cubic purple plague [Fm-3m, no. 225], Cl_i, displacing one Au atom from its lattice site / PBEsol + defect scattering theory (remark: not checked against measurements; less reliable, as a host atom has left its site; spin-orbit coupling would change it) / Δρ0/c in the dilute limit: 19.2 μΩ cm per at.%
clean (001)-oriented monoclinic HfO2 surface, reacted AlMe2(OiPr) (split into C4H10AlO (on Hf and O) and CH3 (on Hf)), at a coverage of 0.95/nm² / r2SCAN on r2SCAN+rVV10 geometries (remark: the surface is metastable, as it has a lower form; other products may be lower) / adsorbate-induced vacuum level shift relative to the adsorbate-free surface: -0.58 eV
WC [P-6m2], S trapped at a vacancy of W, S next to 2 C, including the vacancy's formation, S taken from S2 gas, removed W referred to the pure element / PBEsol on rescaled r2SCAN geometries (remark: not checked against measurements) / dissolution energy neglecting zero-point vibrations: 5.79 eV / solution energy including r2SCAN zero-point energy: 5.82 eV
the aqueous cleavage of the Si-N bond of Si(NHSiH3)2(NH2)-NHSiH3 (a cluster model of silicon nitride) by HF2⁻, 3 further explicit waters, etchant at 1 mol/L, associative path / ωB97M-V/C-PCM//B3LYP-D4 (remark: this method missed its lab check) / Gibbs free energy of the third intermediate (adduct) relative to the separated reactants at 25 °C: 56.0 kJ/mol / Gibbs free energy change from the separated reactants to the fourth intermediate (an adduct) at 25 °C: 27.0 kJ/mol
Ni(111) carrying one adatom, reaction Ni(CO)* → Ni(CO)(g) at the added Ni atom (originally bonded to 3 Ni), A = 1.30 nm² per surface cell / rev-vdW-DF2//r2SCAN+rVV10 (remark: not checked against measurements) / desorption energy of the etching product: 2.87 eV
O vacancy near the interface of Hf0.5Zr0.5O2/SiO2 on Si(001), 2.7 Å into the amorphous Hf0.5Zr0.5O2 from interface 2, the first interface of SiO2 with Hf0.5Zr0.5O2, at a site bonded to 1 Hf + 2 Zr / HISS (remark: one site in one model; shallow levels aren't counted; includes a wider rearrangement of the stack; a lower structure may be missing) / equilibrium charge state at EF = E_VBM of Si: 2 e / equilibrium defect charge for the Fermi level at EC of Si: 0.00 e
gaseous SiCl3(NiPr2), name: trichloro(diisopropylamino)silane / G0W0@ωB97X-D3(BJ)//ωB97X-D3(BJ) / EB of occupied level 19 (numbered from the HOMO, degenerate levels grouped): 19.1 eV
the gas-phase ion-pair formation e⁻ + SiCl2(NEt2) → SiCl(NEt2)⁺ + Cl⁻ + e⁻ / CCSD(T)//ωB97X-D3(BJ) (remark: not checked against measurements) / thermochemical threshold at 0 K: 7.49 eV
TiSi2 [Fddd], randomly placed Sn atoms on Si sites, 2.9 per 100 lattice sites, or 4% of the Si sites / PBEsol / N(EF): 0.39 states/(eV atom)
h-BN [P63/mmc], C on B's site next to C on B's site, at the measured lattice, charge +1, spin 1/2, about C2v symmetry, nucleus: B with 3 N at 1.43 to 1.47 Å, 2.51 Å from the atom with the most spin, mean of 2 alike / HSE06 (remark: in a test radical the isotropic part was over 25% off the all-electron value) / principal ¹¹B hyperfine coupling constant of smallest magnitude: -0.54 MHz / ¹¹B principal hyperfine component A2 (intermediate in magnitude): 0.82 MHz / principal ¹¹B hyperfine coupling constant with the largest absolute value: -2.62 MHz / part of the ¹¹B hyperfine constant a_iso due to core-electron spin polarization: -1.55 MHz
alpha-quartz germanium dioxide [P3121, no. 152], B_Ge, total spin moment of 2 μB in the +1 charge state and 1 μB in the 0 charge state, with a metastable structure in the 0 charge state / HSE06 (remark: the same atoms are lower as another defect; such values missed their lab check) / PL band width W(0 K) for electron capture by the +1 state: 0.48 eV
reaction Si2H6* + Br* → SiH3SiH2* + HBr* on Si-terminated NbSi2(10-12) precovered with 6.5 Br per nm², lateral cell area: 1.53 nm² / rev-vdW-DF2 (remark: this method missed its lab check on clean surfaces' barriers; the barrier may be too high, as the path starts above the reactants' lowest state; the surface itself rearranges; the layer rearranges into a higher form than its reference, and a lower one may exist; it binds differently on the clean surface; the clean surface's value is doubtful) / change in apparent activation energy relative to the clean surface, both measured from the gas phase: 2.03 eV
amorphous In-Zn oxide (In:Zn = 1:5), O atom (neighbours Zn at 1.95 Å (which has 4 O), In at 2.11 Å (6 O), In at 2.14 Å (6 O); 3.74 Å from the defect) at an O vacancy with one H 2.7 Å away (charge -1; as H on metal; the missing O was bonded to 4 Zn; the metals nearest to the vacant site are Zn at 1.6 Å, Zn at 1.7 Å, Zn at 1.7 Å, Zn at 2.8 Å and Zn at 3.1 Å) / r2SCAN (remark: such values missed their lab check; a learned potential made the glass; metals trap two of the electrons, and in HSE06 such forms are almost never as stable as charge +1) / oxygen-17 quadrupolar coupling C_Q: -4.15 MHz / asymmetry ηQ of the quadrupole coupling tensor: 0.72
ZrO2 (polar orthorhombic Pca2₁) doped with Zn on 3.12% of the cation sublattice and charge-balanced by vacancies on 1.56% of O sites, (111) film with εxx = εyy = 0% in the film plane, one Zr31ZnO63 SQS supercell, homogeneous reversal, former spacer layers carrying the polarization afterwards and former polar layers acting as spacers / r2SCAN+rVV10 / cell volume per cation at the saddle point: 34.02 Å3 / calculated band gap (at the transition state): 4.15 eV
cubic gallium phosphide [F-43m, no. 216], knocked-on phosphorus atom, 144-atom cell, T = 0 K, struck atom bound to 4 Ga atoms, initial momentum tilted about 3° from [111] and 68° from the direction of a bonding partner, Ga atom 4.0 Å forward along the recoil axis at a lateral offset of 2.0 Å / r2SCAN molecular dynamics / greatest distance of the primary recoil atom from its original site for an initial kinetic energy of 6.91 eV: 2.09 Å / greatest distance of the primary recoil atom from its original site for an initial kinetic energy of 8.29 eV: 2.30 Å / greatest distance of the primary recoil atom from its original site for an initial kinetic energy of 9.95 eV: 2.59 Å / greatest distance of the primary recoil atom from its original site for an initial kinetic energy of 10.9 eV: 2.87 Å / greatest distance of the primary recoil atom from its original site for an initial kinetic energy of 11.9 eV: 5.04 Å / greatest distance of the primary recoil atom from its original site for an initial kinetic energy of 13.1 eV: 5.25 Å
aqueous cleavage of the Si-C bond of Si(OH)2F-CH2SiH3 (a cluster model of SiC or SiCO) by water (helped by ethylenediamine), microsolvated by 3 extra waters, 1 mol/L etchant, associative route / B3LYP-D4/C-PCM (remark: this method missed its lab check) / rise in G at 25 °C evaluated between the same two points as the ωB97M-V barrier: 116.6 kJ/mol